DFT results

Task: estimate the DFT (PBEsol) result for the band of the Si-O stretch of OH bonded to Si (mixed with the motion of the slab's own bonds; bend of OH bonded to Si; the higher in wavenumber of 2 such; 2 modes per cell) at the reacting site after the step O-HfBr3* + H2O → O-HfBr2(OH)* + HBr (earlier: HfBr4 binds at O-H and loses Br as HBr) on alpha-cristobalite SiO2 (101) surface carrying 4.9 × 10¹⁴ single silanols/cm² (1.6 nm² per periodic cell) (remark: such values missed their lab check in r2SCAN+rVV10; the product may have lower forms).
Answer: intensity-weighted harmonic frequency ΣI_iω_i/ΣI_i 945 cm^-1

Task: estimate the r²SCAN+rVV10 result for a loss peak (mostly the antisymmetric N-H stretch of weakly hydrogen-bonded NH2 bonded to Hf and Si) in the infrared difference spectrum (after less before, reacting groups only, field normal to the surface, 20 cm-1 line width) of the step N-HfCl2(NH2)* + NH3 → N-HfCl(NH2)2* + HCl (earlier: HfCl4 binds at N-H and loses Cl as HCl, then NH3 replaces the grafted group's Cl with NH2, releasing HCl) on (0001)-oriented β-Si3N4 with 6.0 NH2 and 6.0 NH surface species per nm² (1.5 nm² per periodic cell) (remark: such values missed their lab check in r2SCAN+rVV10; the product may have lower forms).
Answer: harmonic frequency ω 3580 cm^-1

Task: estimate the DFT (PBEsol) result for the band of the symmetric C-H stretch of CH3 bonded to O (one mode per cell) at the reacting site before the step OMe* + H* → MeOH (earlier: MeOH dissociates at a bond to H) on bare Mo(110) (1.1 nm² cell) (remark: such values missed their lab check in r2SCAN+rVV10).
Answer: harmonic frequency ω 2931 cm^-1

Task: estimate the rev-vdW-DF2 result for the band of the Ga-O stretch of OH bonded to Ga (one mode per cell) at the reacting site before the step O-SiH2(NHtBu)* + H2O → O-SiH2(OH)* + tBuNH2 (earlier: SiH2(NHtBu)2 binds at O-H and loses NHtBu as tBuNH2) on a-InGaZnO4 (6.9 OH/nm²) (1.2 nm² per periodic cell) (remark: such values missed their lab check in r2SCAN+rVV10; one small patch, and a learned potential made the glass).
Answer: harmonic frequency ω 590 cm^-1

Q: What does r2SCAN meta-GGA give for interstitial nitrogen neighboring germanium replacing gallium (N_i–Ge_Ga) in wurtzite GaN (P63mc) (charge +1, C1 but nearly Cs symmetry, local vibrational mode: the 4th highest of 4, in a phonon gap) (remark: its lab check passed, but had no case like this)?
A: The harmonic frequency ω is 459 cm^-1, the ν̃_harm (¹⁴N → ¹⁵N at the defect's N) is 453 cm^-1 and the harmonic frequency with ¹⁵N substituted for ¹⁴N at an N site 1.34 Å from the defect N atom is 453 cm^-1.

Q: What does HSE06 at r²SCAN's lattice give for a hydrogen interstitial neighboring carbon replacing nitrogen (H_i–C_N) in wurtzite AlN (P63mc) (charge +1, Cs symmetry, local vibrational mode: the 2nd highest of 2, a bend or wag of H across its bond to C) (remark: may lie within the host's longitudinal optical band)?
A: The harmonic frequency ω is 939 cm^-1.

Task: estimate the HSE06 at r²SCAN's lattice result for a hydrogen interstitial (H_i) in antiferrodistortive SrTiO3 (charge +1, C1 but nearly C2v symmetry, local vibrational mode: the 2nd highest of 2, a bend or wag of H across its bond to O) (remark: the perfect host has unstable modes in r2SCAN).
Answer: harmonic frequency ω 966 cm^-1

Task: estimate the DFT (PBEsol) result for the band of the in-plane vibration of H bonded to three Ir (the lower in wavenumber of 2 such; one mode per cell) at the reacting site before the step F* + H* → HF (earlier: HF dissociates at a bond to H) on bare Ir(111) (1.0 nm² cell) (remark: such values missed their lab check in r2SCAN+rVV10).
Answer: harmonic frequency ω 678 cm^-1

Q: What does rev-vdW-DF2 give for the band of the rock of NH2 bonded to Hf and Si (mixed with the twist of NH2 bonded to Hf and Si; one mode per cell) at the reacting site after the step N-H* + Hf(NEtMe)4 → N-Hf(NEtMe)3* + HNEtMe on Si(100)-(2×1) with coadsorbed NH2 and H (one pair per dimer, all NH2 along one edge of the dimer row) (1.2 nm² per periodic cell) (remark: the product may have lower forms)?
A: The harmonic frequency ω is 487 cm^-1.

Task: estimate the DFT (PBEsol) result for the band of the bend of CH bonded to two C, Pt and Ru (mixed with the C-C stretch of CH bonded to two C, Pt and Ru; C-C stretch of CH2 bonded to C and Ru; the 4th highest in wavenumber of 8 such; one mode per cell) at the reacting site after the step Pt(MeCp)Me3 → C9H15Pt* + H* (Pt(MeCp)Me3 dissociates at a C-H bond of the ring's methyl) on pristine Ru(0001) (1.0 nm² per periodic cell) (remark: such values missed their lab check in r2SCAN+rVV10; the product may have lower forms).
Answer: harmonic frequency ω 1147 cm^-1

Task: estimate the HSE06 at r²SCAN's lattice result for P on Si's site next to interstitial F in 4H-SiC (P63mc) (4H polytype, charge 0, Cs symmetry, local vibrational mode: the 2nd highest of 2 found about its light atoms, mostly of atoms other than the defect's P and F, in a phonon gap) (remark: its lab check passed, but had no case like this; further local modes may be missing).
Answer: harmonic frequency ω 683 cm^-1

Task: estimate the r²SCAN+rVV10 result for the band of the Al-C stretch of CH3 bonded to Al (one mode per cell) at the reacting site after the step SiMe3* → SiMe2* + Me* (earlier: SiMe3(NMe2) dissociates at its bond to NMe2) on pristine Al(111) (1.1 nm² per periodic cell) (remark: such values missed their lab check in r2SCAN+rVV10; the product may have lower forms).
Answer: harmonic frequency ω 600 cm^-1 and vibrational wavenumber in the harmonic approximation with hydrogen exchanged for deuterium 559 cm^-1